First-principles data

When SrAg2Ge2 (I4/mmm) is calculated with GGA-PBEsol, the theoretical band gap is 0.00 eV.

We ran HSE on GaIn₂Ag₃O₆ (#12) and found that its volume is 13.8 Å³ per atom.

When In₂BaTe₄ (#125) is calculated with r²SCAN, the volume is 38.7 Å³ per atom.

When ZnNb₅ (#189) (on the lattice of Zr5Zn) is calculated with r²SCAN, the resistivity times mean free path, ρλ (along c) is 10.92 10⁻¹⁶ Ω m².